Computed values

## CrMn₅O₁₂ (space group C2/m)
r2SCAN+U+rVV10 and HSE06 results
wavenumber ν̃ of the most intense IR line: 463 cm⁻¹
I_IR of the strongest band: 7943 km/mol
total intensity of the IR-active modes: 20061 km/mol
highest polar LO phonon frequency: 731 cm⁻¹

## VTlO₃ (space group Pbcm)
r2SCAN meta-GGA results
F_vib(50 K): 59 meV atom⁻¹
F_vib(100 K): 53 meV atom⁻¹
F_vib(200 K): 33 meV atom⁻¹
F_vib(298 K): 5 meV atom⁻¹
F_vib(600 K): -119 meV atom⁻¹
F_vib(1000 K): -338 meV atom⁻¹

## Sn₄Cu₃SrO₁₂ (space group Im3̄), O 1s core electrons
HSE06 hybrid DFT results
binding energy relative to the valence band maximum: 526.99 eV

## FeBaKO₃ (space group Cmce), at 300 K
r2SCAN+U results
median MFP of heat-carrying phonons: 3.5 nm
median speed of heat-carrying phonons: 2.2 km s⁻¹
median relaxation time τ of the heat carriers: 1.6 ps

## Hf₂Zn₂BaO₇ (space group I4/mmm)
r2SCAN meta-GGA results
remark: has imaginary modes; without LO-TO splitting
highest optical phonon frequency at Γ: 719 cm⁻¹

## spinel Cu₂GeO₄, Ge 3d5/2 core electrons
HSE06 hybrid DFT results
binding energy relative to the valence band maximum: 28.74 eV

## SrCr2(P2O7)2 (space group P-1)
r2SCAN+U and HSE06 results
highest polar LO phonon frequency: 1282 cm⁻¹

## TbB₃O₆ (space group Pbcn), at 600 K
r2SCAN meta-GGA results
κ_L along a in a single 100 nm grain: 1.9 W m-1 K-1
phonon thermal conductivity in the b direction inside one 100 nm grain: 2.0 W m-1 K-1
κ_L ∥ c (within one 100 nm grain): 5.6 W m-1 K-1

## IrO₂F (space group Cc), at 300 K
r2SCAN meta-GGA results
remark: metallic, and in good metals electrons carry most of the heat; the lattice part leaves out scattering by electrons, so may be too high
κ_lat: 21 W m-1 K-1
lattice contribution to thermal conductivity in the isotopically pure limit: 21 W m-1 K-1
lattice contribution to the thermal conductivity with 100 nm grains: 12 W m-1 K-1
thermal diffusivity due to phonons: 7.7 mm²/s
volumetric specific heat at constant volume: 2.73 MJ/(m³ K)
specific-heat-weighted anharmonic phonon linewidth in percent of frequency: 1.2

## BaTeSe (space group Cc), at 300 K
r2SCAN+rVV10 results
κ_L along a in a single 100 nm grain: 0.55 W m-1 K-1
phonon thermal conductivity in the b direction inside one 100 nm grain: 0.58 W m-1 K-1
κ_L ∥ c (within one 100 nm grain): 0.65 W m-1 K-1

## HgCu₂SiSe₄ (space group Pmn2₁)
r2SCAN meta-GGA results
hole effective mass in the Fröhlich model: 0.55 m₀
electron effective mass in the Fröhlich model: 0.074 m₀

## BiBO₃ (space group P2₁/c), at 300 K
r2SCAN meta-GGA results
median MFP of heat-carrying phonons: 11 nm
median speed of heat-carrying phonons: 1.9 km s⁻¹
median relaxation time τ of the heat carriers: 6.3 ps